Simulation summary

ordered Ga0.5Al0.5PS4 [P222, no. 16], free holes; r²SCAN+SOC; Seebeck coefficient at 600 K (doping 1e+18 per cm³): 686 μV/K; Seebeck coefficient at 600 K (doping 1e+19 per cm³): 488 μV/K; Seebeck coefficient at 600 K (doping 1e+20 per cm³): 293 μV/K; Seebeck coefficient at 600 K (doping 1e+21 per cm³): 118 μV/K
YZnAsO [P4/nmm]; r2SCAN; rms displacement at 298 K (O, c): 0.093 Å; rms displacement at 298 K (O, perpendicular to c): 0.075 Å
Cs2PtTeO6 [P-3m1, no. 164]; r2SCAN; mean phonon frequency (Cs): 54 cm-1; mean phonon frequency (Pt): 190 cm-1; mean phonon frequency (Te): 241 cm-1; mean phonon frequency (O): 449 cm-1
Mg2Te3O8 [C2/c, no. 15], at 300 K; r2SCAN; frequency below which heat is carried in 100 nm grains (50%): 55 cm-1; frequency below which heat is carried in 100 nm grains (90%): 264 cm-1
MgZrNi2Sb2 (magnesium zirconium nickel antimonide) [I-42d, no. 122], at 600 K; r2SCAN; frequency below which heat is carried (50%): 68 cm-1; frequency below which heat is carried (90%): 138 cm-1
PdVO4 [I41md]; r2SCAN; mean phonon frequency (Pd): 257 cm-1; mean phonon frequency (V): 260 cm-1; mean phonon frequency (O): 457 cm-1
Ba3Te2Se [P-3m1], electrons; HSE06+SOC; Seebeck coefficient at 600 K (doping 1e+18 per cm³): -578 μV/K; Seebeck coefficient at 600 K (doping 1e+19 per cm³): -381 μV/K; Seebeck coefficient at 600 K (doping 1e+20 per cm³): -193 μV/K; Seebeck coefficient at 600 K (doping 1e+21 per cm³): -55 μV/K
hafnium metal (Hf) [P6_3/mmc, no. 194]; r2SCAN; highest phonon energy: 16 meV
silver zirconium phosphate (AgZr2(PO4)3) [R-3c, no. 167]; r2SCAN; electronic permittivity: 3.03; ionic permittivity: 10.4; refractive index: 1.74; birefringence: 0.039; reflectance below the gap: 0.073; electronic polarisability: 25.0 Å³ per formula unit
Sm2ThS5 (samarium thorium sulfide) [Pnma, no. 62]; r2SCAN; rms displacement along one axis at 0 K (Sm): 0.036 Å; rms displacement along one axis at 0 K (Th): 0.030 Å; rms displacement along one axis at 0 K (S): 0.051 Å
YAlS3 (yttrium aluminum sulfide) [Pnma, no. 62], free holes; HSE06+SOC; highest power factor over relaxation time (with a coefficient of at least 100 microvolt per K, 300 K): 5.7 ×10¹⁰ W/(m K² s)
HfTaMoO6 (hafnium tantalum molybdenum oxide) [P-31c, no. 163]; r²SCAN+U; rms displacement along one axis at 298 K (Hf): 0.066 Å; rms displacement along one axis at 298 K (Ta): 0.060 Å; rms displacement along one axis at 298 K (Mo): 0.054 Å; rms displacement along one axis at 298 K (O): 0.071 Å